Relaxed structures from a DFT study of CO adsorbed on bare RuO2(110)

They can include metastable forms and reference structures, such as a clean host or a free molecule. Learned potentials proposed many of the starting structures, and made any amorphous part.

A slab (CO73Ru36, net moment 10.6 μB), relaxed in r2SCAN+rVV10 with the first 36 atoms held:
110
Lattice="11.253 0 0 -4.1649 10.4539 0 0 0 26" pbc="T T F"
O 0 0 5
O 8.683 1.742 5
O 6.114 3.484 5
O 3.544 5.227 5
O 0.975 6.969 5
O -1.594 8.711 5
O 2.367 0.725 6.229
Ru 4.341 0.871 6.229
Ru 9.967 0.871 6.229
O 6.316 1.017 6.229
O -0.202 2.467 6.229
Ru 1.772 2.613 6.229
Ru 7.398 2.613 6.229
O 3.747 2.759 6.229
O 8.481 4.21 6.229
Ru -0.797 4.356 6.229
Ru 4.829 4.356 6.229
O 1.177 4.501 6.229
O 5.911 5.952 6.229
Ru 2.26 6.098 6.229
Ru 7.886 6.098 6.229
O -1.392 6.244 6.229
O 3.342 7.694 6.229
Ru -0.31 7.84 6.229
Ru 5.316 7.84 6.229
O 7.29 7.986 6.229
O 0.773 9.436 6.229
Ru -2.879 9.582 6.229
Ru 2.747 9.582 6.229
O 4.721 9.728 6.229
O 0 0 7.457
O 8.683 1.742 7.457
O 6.114 3.484 7.457
O 3.544 5.227 7.457
O 0.975 6.969 7.457
O -1.594 8.711 7.457
O 4.344 0.875 8.101
O 1.78 2.617 8.099
O -0.796 4.368 8.103
O 7.896 6.112 8.113
O 5.327 7.846 8.103
O 2.747 9.591 8.099
Ru 5.627 0.004 9.329
Ru 3.06 1.744 9.329
Ru 0.494 3.484 9.319
Ru -2.084 5.244 9.346
Ru 6.618 6.974 9.346
Ru 4.029 8.717 9.319
Ru 0.004 0.009 9.402
O 1.979 0.151 9.377
O 6.709 1.603 9.383
Ru 8.684 1.754 9.411
O -0.595 1.896 9.363
O 4.146 3.34 9.381
Ru 6.12 3.494 9.412
O 8.09 3.645 9.368
O 1.579 5.083 9.39
Ru 3.555 5.231 9.411
O 5.532 5.38 9.368
O -0.993 6.831 9.396
Ru 0.982 6.976 9.402
O 2.957 7.117 9.362
O 7.688 8.574 9.396
Ru -1.59 8.718 9.428
O 0.383 8.862 9.379
O 5.113 10.317 9.39
O -0.801 4.333 10.547
O 5.297 7.828 10.547
O 4.339 0.867 10.573
O 1.772 2.601 10.576
O 7.895 6.111 10.62
O 2.735 9.578 10.576
O 0.004 0.076 11.338
O 8.677 1.789 11.336
O 6.136 3.517 11.343
O 3.59 5.238 11.336
O 1.045 7.001 11.338
O -1.584 8.727 11.352
Ru 4.348 0.88 12.424
Ru 1.791 2.6 12.43
Ru -0.769 4.343 12.393
O -1.303 6.201 12.435
Ru 5.295 7.862 12.393
O 7.217 8.053 12.435
Ru 2.728 9.594 12.43
O 6.3 1.016 12.617
O 3.752 2.743 12.618
O 1.193 4.466 12.586
Ru 7.919 6.146 12.565
Ru -0.25 7.788 12.552
Ru -2.951 9.619 12.552
O 4.683 9.73 12.586
O 2.387 0.711 12.67
Ru 9.93 0.903 12.682
O -0.182 2.487 12.654
Ru 7.408 2.647 12.675
O 8.54 4.253 12.668
Ru 4.857 4.376 12.675
O 5.93 6.022 12.668
Ru 2.304 6.075 12.682
O 3.353 7.721 12.653
O 0.752 9.45 12.67
O 11.173 0.017 13.748
O 1.02 6.901 13.748
O 8.653 1.75 13.813
O 6.126 3.504 13.803
O 3.562 5.201 13.813
O -1.894 8.271 14.036
C -2.604 7.223 14.097
O 8.154 6.494 14.918

A slab (CO73Ru36, net moment 9.7 μB), relaxed in r2SCAN+rVV10 with the first 36 atoms held:
110
Lattice="11.253 0 0 -4.1649 10.4539 0 0 0 26" pbc="T T F"
O 0 0 5
O 8.683 1.742 5
O 6.114 3.484 5
O 3.544 5.227 5
O 0.975 6.969 5
O -1.594 8.711 5
O 2.367 0.725 6.229
Ru 4.341 0.871 6.229
Ru 9.967 0.871 6.229
O 6.316 1.017 6.229
O -0.202 2.467 6.229
Ru 1.772 2.613 6.229
Ru 7.398 2.613 6.229
O 3.747 2.759 6.229
O 8.481 4.21 6.229
Ru -0.797 4.356 6.229
Ru 4.829 4.356 6.229
O 1.177 4.501 6.229
O 5.911 5.952 6.229
Ru 2.26 6.098 6.229
Ru 7.886 6.098 6.229
O -1.392 6.244 6.229
O 3.342 7.694 6.229
Ru -0.31 7.84 6.229
Ru 5.316 7.84 6.229
O 7.29 7.986 6.229
O 0.773 9.436 6.229
Ru -2.879 9.582 6.229
Ru 2.747 9.582 6.229
O 4.721 9.728 6.229
O 0 0 7.457
O 8.683 1.742 7.457
O 6.114 3.484 7.457
O 3.544 5.227 7.457
O 0.975 6.969 7.457
O -1.594 8.711 7.457
O 4.339 0.867 8.103
O 1.768 2.609 8.104
O -0.795 4.359 8.104
O 7.888 6.101 8.103
O 5.318 7.843 8.105
O 2.744 9.576 8.104
Ru 3.055 1.738 9.33
Ru 0.487 3.485 9.334
Ru -2.081 5.229 9.331
Ru 6.603 6.971 9.331
Ru 4.032 8.711 9.334
Ru 1.46 10.45 9.33
O 1.975 0.142 9.39
O 6.705 1.595 9.372
Ru 8.681 1.743 9.41
O -0.6 1.89 9.384
O 4.14 3.334 9.372
Ru 6.113 3.483 9.409
O 8.087 3.633 9.376
O 1.574 5.078 9.382
Ru 3.546 5.224 9.41
O 5.522 5.372 9.376
O -1.001 6.825 9.389
Ru 0.971 6.97 9.4
O 2.953 7.111 9.384
O 7.686 8.565 9.388
Ru -1.596 8.71 9.431
O 0.376 8.856 9.39
O 5.111 10.31 9.382
Ru -4.162 10.451 9.4
O 4.337 0.864 10.567
O 1.769 2.605 10.574
O -0.794 4.366 10.577
O 7.893 6.108 10.569
O 5.325 7.847 10.577
O 2.741 9.576 10.574
O 11.226 0.012 11.338
O 8.659 1.75 11.337
O 6.11 3.478 11.34
O 3.561 5.207 11.337
O 0.996 6.948 11.338
O -1.599 8.705 11.368
Ru 4.34 0.869 12.421
Ru 1.766 2.607 12.43
Ru -0.8 4.353 12.433
Ru 7.874 6.08 12.422
Ru 5.315 7.837 12.433
Ru 2.743 9.574 12.43
O 2.366 0.721 12.621
O 6.293 0.989 12.617
O -0.205 2.493 12.618
O 3.729 2.727 12.617
O 8.489 4.226 12.611
O 1.171 4.468 12.623
O 5.924 5.965 12.611
O 3.366 7.701 12.618
Ru -0.234 7.791 12.56
O 0.769 9.433 12.621
Ru -2.954 9.635 12.56
O 4.692 9.71 12.623
Ru 9.923 0.893 12.687
Ru 7.386 2.611 12.661
Ru 4.832 4.342 12.661
Ru 2.297 6.064 12.687
O -1.402 6.243 12.667
O 7.293 7.977 12.666
O 11.185 0.043 13.776
O 8.659 1.75 13.813
O 6.11 3.478 13.79
O 3.561 5.207 13.813
O 1.04 6.921 13.776
O -1.632 8.656 14.356
C -2.188 7.837 14.993
O -2.727 7.042 15.621

A slab (CO73Ru36, net moment 5.6 μB), relaxed in rev-vdW-DF2 with the first 36 atoms held:
110
Lattice="11.316 0 0 -4.1882 10.5124 0 0 0 26.1456" pbc="T T F"
O 0 0 5.028
O 8.732 1.752 5.028
O 6.148 3.503 5.028
O 3.564 5.256 5.028
O 0.981 7.008 5.028
O -1.603 8.76 5.028
O 2.38 0.729 6.264
Ru 4.365 0.876 6.264
Ru 10.023 0.876 6.264
O 6.351 1.023 6.264
O -0.203 2.481 6.264
Ru 1.782 2.628 6.264
Ru 7.439 2.628 6.264
O 3.768 2.775 6.264
O 8.528 4.234 6.264
Ru -0.802 4.38 6.264
Ru 4.856 4.38 6.264
O 1.184 4.526 6.264
O 5.944 5.985 6.264
Ru 2.273 6.132 6.264
Ru 7.93 6.132 6.264
O -1.4 6.279 6.264
O 3.361 7.737 6.264
Ru -0.312 7.884 6.264
Ru 5.346 7.884 6.264
O 7.331 8.031 6.264
O 0.777 9.489 6.264
Ru -2.895 9.636 6.264
Ru 2.762 9.636 6.264
O 4.747 9.783 6.264
O 0 0 7.499
O 8.732 1.752 7.499
O 6.148 3.503 7.499
O 3.564 5.256 7.499
O 0.981 7.008 7.499
O -1.603 8.76 7.499
O 4.366 0.876 8.161
O 1.787 2.625 8.159
O -0.804 4.382 8.155
O 7.93 6.132 8.157
O 5.348 7.883 8.155
O 2.757 9.64 8.159
Ru 5.642 0.011 9.383
O 1.984 0.138 9.43
O 6.748 1.614 9.43
Ru 3.091 1.741 9.383
O -0.603 1.892 9.425
O 4.17 3.362 9.43
Ru 0.488 3.505 9.364
O 8.129 3.643 9.431
O 1.583 5.117 9.425
Ru -2.093 5.256 9.372
O 5.544 5.395 9.431
O -0.999 6.869 9.431
Ru 6.638 7.009 9.372
O 2.961 7.148 9.425
O 7.732 8.622 9.431
Ru 4.056 8.759 9.364
O 0.374 8.902 9.43
O 5.148 10.373 9.425
Ru 0.001 0.001 9.455
Ru 8.732 1.751 9.456
Ru 6.149 3.505 9.458
Ru 3.564 5.256 9.456
Ru 0.981 7.009 9.456
Ru -1.604 8.76 9.458
O 4.367 0.876 10.631
O 1.783 2.628 10.579
O -0.802 4.38 10.602
O 7.93 6.132 10.596
O 5.347 7.884 10.602
O 2.761 9.637 10.579
O 11.313 0.002 11.387
O 8.735 1.75 11.388
O 6.146 3.501 11.39
O 3.561 5.258 11.388
O 0.983 7.006 11.388
O -1.602 8.763 11.39
Ru 1.778 2.631 12.444
Ru 2.766 9.634 12.445
Ru -0.806 4.383 12.482
Ru 7.93 6.132 12.468
Ru 5.35 7.882 12.482
O 2.356 0.767 12.633
O 6.375 0.985 12.634
O -0.185 2.506 12.62
O 3.724 2.783 12.633
O 8.538 4.258 12.624
O 1.167 4.501 12.62
O 5.963 6.003 12.624
O -1.42 6.261 12.624
O 3.377 7.764 12.62
O 7.322 8.006 12.625
O 0.82 9.481 12.633
O 4.729 9.758 12.62
Ru 4.366 0.876 12.683
Ru 10.024 0.876 12.704
Ru 7.441 2.618 12.696
Ru 4.846 4.377 12.696
Ru 2.272 6.132 12.704
Ru -0.302 7.887 12.696
Ru -2.897 9.646 12.696
O 8.75 1.772 13.797
O 6.13 3.478 13.782
O 3.576 5.28 13.797
O 0.968 6.984 13.797
O -1.586 8.787 13.782
O 7.11 10.492 13.796
C 4.356 0.876 14.586
O 4.341 0.88 15.735

A slab (CO73Ru36, net moment 8 μB), relaxed in vdW-DF2 with the first 36 atoms held:
110
Lattice="11.6063 0 0 -4.2956 10.7821 0 0 0 26.8164" pbc="T T F"
O 0 0 5.157
O 8.956 1.797 5.157
O 6.306 3.593 5.157
O 3.655 5.391 5.157
O 1.006 7.188 5.157
O -1.644 8.985 5.157
O 2.441 0.748 6.425
Ru 4.477 0.898 6.425
Ru 10.28 0.898 6.425
O 6.514 1.049 6.425
O -0.208 2.545 6.425
Ru 1.828 2.695 6.425
Ru 7.63 2.695 6.425
O 3.865 2.846 6.425
O 8.747 4.342 6.425
Ru -0.822 4.493 6.425
Ru 4.981 4.493 6.425
O 1.214 4.642 6.425
O 6.097 6.139 6.425
Ru 2.331 6.29 6.425
Ru 8.134 6.29 6.425
O -1.436 6.44 6.425
O 3.447 7.936 6.425
Ru -0.32 8.086 6.425
Ru 5.483 8.086 6.425
O 7.519 8.237 6.425
O 0.797 9.732 6.425
Ru -2.969 9.883 6.425
Ru 2.833 9.883 6.425
O 4.869 10.034 6.425
O 0 0 7.691
O 8.956 1.797 7.691
O 6.306 3.593 7.691
O 3.655 5.391 7.691
O 1.006 7.188 7.691
O -1.644 8.985 7.691
O 4.479 0.899 8.373
O 1.833 2.693 8.37
O -0.824 4.494 8.366
O 8.134 6.29 8.367
O 5.485 8.086 8.366
O 2.829 9.887 8.37
Ru 5.785 0.013 9.633
Ru 3.172 1.785 9.633
Ru 0.503 3.595 9.61
Ru -2.147 5.392 9.619
Ru 6.809 7.189 9.619
Ru 4.159 8.986 9.61
Ru 0 0.001 9.698
O 2.038 0.145 9.673
O 6.92 1.653 9.674
Ru 8.957 1.797 9.699
O -0.616 1.945 9.666
O 4.276 3.446 9.674
Ru 6.306 3.595 9.702
O 8.34 3.74 9.673
O 1.622 5.245 9.668
Ru 3.656 5.392 9.699
O 5.689 5.537 9.673
O -1.027 7.043 9.674
Ru 1.007 7.189 9.699
O 3.04 7.336 9.667
O 7.929 8.841 9.674
Ru -1.644 8.986 9.702
O 0.387 9.134 9.673
O 5.278 10.636 9.668
O 4.479 0.899 10.912
O 1.83 2.695 10.866
O -0.822 4.494 10.886
O 8.134 6.291 10.882
O 5.484 8.087 10.886
O 2.832 9.886 10.866
O 11.603 0.003 11.676
O 8.963 1.798 11.677
O 6.304 3.592 11.678
O 3.655 5.398 11.677
O 1.009 7.186 11.677
O -1.641 8.992 11.679
Ru 1.824 2.702 12.773
Ru -0.826 4.498 12.807
Ru 8.135 6.292 12.797
Ru 5.49 8.086 12.808
Ru 2.84 9.883 12.774
O 2.416 0.792 12.972
Ru 4.48 0.902 13.009
Ru 10.283 0.901 13.045
O 6.544 1.011 12.97
O -0.188 2.574 12.968
Ru 7.636 2.687 13.026
O 3.818 2.86 12.97
O 8.76 4.37 12.967
Ru 4.971 4.494 13.026
O 1.198 4.618 12.966
O 6.118 6.161 12.967
Ru 2.332 6.292 13.045
O -1.454 6.423 12.966
O 3.466 7.966 12.968
Ru -0.307 8.091 13.027
O 7.511 8.215 12.966
O 0.846 9.726 12.973
Ru -2.971 9.897 13.027
O 4.852 10.01 12.967
O 6.289 3.57 14.133
O -1.626 9.014 14.133
O 8.977 1.812 14.16
O 3.661 5.416 14.16
O 1.003 7.168 14.16
O 7.293 10.772 14.16
C 4.483 0.912 14.97
O 4.486 0.924 16.116

A slab (CO73Ru36, net moment 7.4 μB), relaxed in RPBE with the first 36 atoms held:
110
Lattice="11.4398 0 0 -4.234 10.6274 0 0 0 26.4316" pbc="T T F"
O 0 0 5.083
O 8.827 1.771 5.083
O 6.216 3.542 5.083
O 3.603 5.314 5.083
O 0.991 7.085 5.083
O -1.621 8.856 5.083
O 2.406 0.737 6.332
Ru 4.413 0.885 6.332
Ru 10.133 0.885 6.332
O 6.421 1.034 6.332
O -0.205 2.508 6.332
Ru 1.801 2.656 6.332
Ru 7.521 2.656 6.332
O 3.809 2.805 6.332
O 8.622 4.28 6.332
Ru -0.81 4.428 6.332
Ru 4.909 4.428 6.332
O 1.196 4.576 6.332
O 6.009 6.051 6.332
Ru 2.297 6.199 6.332
Ru 8.017 6.199 6.332
O -1.415 6.348 6.332
O 3.398 7.822 6.332
Ru -0.315 7.97 6.332
Ru 5.404 7.97 6.332
O 7.411 8.119 6.332
O 0.786 9.593 6.332
Ru -2.927 9.741 6.332
Ru 2.793 9.741 6.332
O 4.799 9.889 6.332
O 0 0 7.581
O 8.827 1.771 7.581
O 6.216 3.542 7.581
O 3.603 5.314 7.581
O 0.991 7.085 7.581
O -1.621 8.856 7.581
O 1.807 2.654 8.248
O -0.812 4.429 8.244
O 8.017 6.2 8.245
O 5.406 7.97 8.244
O 2.788 9.745 8.248
O 4.414 0.886 8.25
Ru 5.701 0.014 9.491
O 2.006 0.139 9.538
O 6.823 1.633 9.538
Ru 3.128 1.758 9.491
O -0.609 1.912 9.532
O 4.217 3.4 9.538
Ru 0.496 3.543 9.468
O 8.217 3.682 9.539
O 1.602 5.173 9.532
Ru -2.116 5.314 9.477
O 5.604 5.454 9.539
O -1.009 6.946 9.539
Ru 6.71 7.086 9.477
O 2.993 7.226 9.532
O 7.818 8.718 9.539
Ru 4.099 8.856 9.469
O 0.378 9 9.538
O 5.204 10.487 9.532
Ru 0 0.001 9.566
Ru 8.828 1.771 9.566
Ru 6.216 3.543 9.57
Ru 3.603 5.314 9.566
Ru 0.992 7.085 9.566
Ru -1.621 8.857 9.57
O 4.415 0.886 10.75
O 1.806 2.655 10.706
O -0.81 4.429 10.726
O 8.018 6.2 10.72
O 5.405 7.971 10.726
O 2.79 9.745 10.706
O -0.002 0.002 11.52
O 8.831 1.77 11.521
O 6.212 3.538 11.524
O 3.601 5.317 11.521
O 0.994 7.084 11.521
O -1.617 8.863 11.524
Ru 1.799 2.66 12.585
Ru -0.813 4.431 12.618
Ru 8.018 6.2 12.606
Ru 5.409 7.969 12.618
Ru 2.796 9.741 12.585
O 2.38 0.782 12.805
O 6.449 0.991 12.805
O -0.183 2.538 12.786
O 3.759 2.815 12.805
O 8.636 4.31 12.783
O 1.179 4.546 12.786
O 6.032 6.075 12.783
O -1.437 6.325 12.783
O 3.416 7.854 12.786
O 7.399 8.091 12.783
O 0.837 9.585 12.806
O 4.778 9.863 12.786
Ru 4.415 0.886 12.866
Ru 10.134 0.887 12.869
Ru 7.527 2.646 12.851
Ru 4.898 4.429 12.851
Ru 2.298 6.2 12.869
Ru -0.302 7.971 12.851
Ru -2.932 9.754 12.851
O 6.205 3.526 13.933
O -1.61 8.874 13.933
O 8.852 1.791 13.966
O 3.613 5.344 13.966
O 0.983 7.056 13.966
O 7.183 10.609 13.966
C 4.413 0.886 14.763
O 4.412 0.887 15.918
